siloxane-terminated α-quartz SiO2(0001), bare, etch step (*O)2SiF2 + HCl(g) → (*O)SiClF2 + *OH (HCl breaking the Si-O back bond; once the site has reacted with 2 HF), 1.44 nm² supercell
functional: HSE06-D3(BJ)//r2SCAN+rVV10
remark: one edge is a state of the slab's back
calculated pre-reaction bandgap of the thin slab with surface states: 7.52 eV
vacuum-referenced highest occupied eigenvalue of the slab prior to the step: -9.76 eV
energy of the lowest unoccupied state of the initial slab, referenced to vacuum: -2.25 eV
calculated thin-slab band gap including surface states at the transition state: 6.50 eV
calculated electronic band gap of the product-adsorbed thin slab, with surface states included: 7.32 eV